[r2SCAN] rhombohedral SiBPN4 in R3: clamped-ion dielectric permittivity ε(∞) = 3.56, ionic contribution to the dielectric constant = 2.83, optical refractive index = 1.89, birefringence = 0.017, reflectance R (hν < E_g) = 0.094, clamped-ion polarisability = 9.01 Å³ per formula unit
[r2SCAN with spin–orbit coupling] trigonal BaCu2GeS4 in P3_121: S (undoped, 900 K) = -569 uV/K
[r2SCAN] monoclinic FeTh2S5 in C2/c: mean phonon frequency ⟨ω⟩ for Fe atoms = 130 cm⁻¹, mean phonon frequency ⟨ω⟩ for Th atoms = 93 cm⁻¹, mean phonon frequency ⟨ω⟩ for S atoms = 231 cm⁻¹
[r2SCAN] monoclinic Y4Al4O11 in Pm: 44 component of the elastic stiffness tensor in Voigt notation = 153 GPa, 55 component of the elastic stiffness tensor in Voigt notation = 101 GPa, 66 component of the elastic stiffness tensor in Voigt notation = 135 GPa, 15 component of the elastic stiffness tensor in Voigt notation = -5.1 GPa, 25 component of the elastic stiffness tensor in Voigt notation = -3.3 GPa, 35 component of the elastic stiffness tensor in Voigt notation = -1.3 GPa
[r2SCAN+rVV10] hexagonal molybdenum(IV) telluride in P-6m2, at 600 K: upper cut-off frequency enclosing 50% of the integrated spectral thermal conductivity κ(ω) = 51 cm⁻¹, upper cut-off frequency enclosing 90% of the integrated spectral thermal conductivity κ(ω) = 91 cm⁻¹
[r2SCAN with spin–orbit coupling] Sn3TeSeS in P21/m (remark: The undoped crystal's own electrons and holes change the coefficient by 10 μV/K or more up to 10¹⁹ per cm³ at 600 K and up to 10¹⁹ at 900 K, and the second set's often at heavier doping and lower temperature too. Those values, of which some even have their sign reversed, hang on the gap, and on giving electrons and holes the same relaxation time. r2SCAN usually makes a gap too narrow. HSE06 gives these bands a gap of 0.54 eV): undoped conductivity σ divided by scattering time τ at room temperature = 0.0017 ×10¹⁸ per Ω m s, undoped conductivity σ divided by scattering time τ at 600 K = 0.16 ×10¹⁸ per Ω m s, undoped conductivity σ divided by scattering time τ at 900 K = 0.92 ×10¹⁸ per Ω m s
[r2SCAN with spin–orbit coupling] PdSiSe3 in C2/m, holes (remark: The undoped crystal's own electrons and holes change the coefficient by 10 μV/K or more up to 10¹⁸ per cm³ at 900 K, and the second set's often at heavier doping and lower temperature too. Those values hang on the gap, and on giving electrons and holes the same relaxation time. r2SCAN usually makes a gap too narrow. HSE06 gives these bands a gap of 1.82 eV): Seebeck coefficient S at T = 900 K and doping concentration 1e+18 cm⁻³ = 474 uV/K, Seebeck coefficient S at T = 900 K and doping concentration 1e+19 cm⁻³ = 592 uV/K, Seebeck coefficient S at T = 900 K and doping concentration 1e+20 cm⁻³ = 399 uV/K, Seebeck coefficient S at T = 900 K and doping concentration 1e+21 cm⁻³ = 210 uV/K
[r2SCAN+rVV10] C12H18BaN8O10 in C2 (remark: without LO-TO splitting): maximum zone-center phonon frequency (no LO-TO splitting) = 3491 cm⁻¹
[HSE06] monoclinic Mn3OF5 in C2/m: clamped-ion dielectric permittivity ε(∞) = 2.97, optical refractive index = 1.72, birefringence = 0.283, reflectance R (hν < E_g) = 0.071, clamped-ion polarisability = 10.6 Å³ per formula unit
[r2SCAN] tetragonal LiMnSb in P4/nmm: one-dimensional rms displacement of Li atoms at 0 K = 0.097 Å, one-dimensional rms displacement of Mn atoms at 0 K = 0.050 Å, one-dimensional rms displacement of Sb atoms at 0 K = 0.040 Å
[r2SCAN] monoclinic Y2TeO6 in P2_1/c, at 600 K: κ_lat (a axis) = 2.7 W/mK, phonon thermal conductivity along b = 2.5 W/mK, κ_ph ∥ c = 1.5 W/mK
[r2SCAN+U and HSE06] Ba3NiNb2O9 in P-3m1: frequency of the highest polar LO mode = 787 cm⁻¹
[r2SCAN] monoclinic Ba3TaO6 in C2/m: computed E_g (with SOC) = 0.00 eV
[r2SCAN] monoclinic lithium gadolinium orthoborate in P2_1/c, at 300 K: 3rd-order/2nd-order force ratio in percent for thermal displacements with classical statistics = 15, percent 4-phonon contribution to τ⁻¹ of heat-carrying phonons = 15, coherence contribution to lattice thermal conductivity in percent = 39
[r2SCAN] monoclinic Ag2Zn3F8 in C2/m: largest phonon frequency in the Brillouin zone = 456 cm⁻¹, frequency of the highest longitudinal optical (LO) mode at the Γ point = 455 cm⁻¹, phonon band centre = 220 cm⁻¹, T_D derived from the average phonon frequency = 421 K, widest gap in the phonon density of states = 0 cm⁻¹, phonon zero-point energy E_ZP = 40.8 meV/atom
[r2SCAN] CeSF in P4/nmm: Ce–F nearest-neighbor distance = 2.56 Å, Ce–S nearest-neighbor distance = 2.92 Å